Calculated properties

compound; space group; system; method; excess relaxation volume of the pair over the two separated defects combined [Å³]; largest shift in position of any host atom [Å]; QTAIM atomic charge q(Si) [e]; nearest Si–Cu separation [Å]; off-centre shift of silicon relative to its lattice site [Å]
Cu; Fm-3m; Si–Si solute pair (both atoms on Cu lattice sites), d = 5.08 Å vs 5.05 Å on the ideal lattice, 1 host neighbor in common, 108-site cell; DFT-r2SCAN; -0.2; 0.03; 0.11; 2.51; 0.01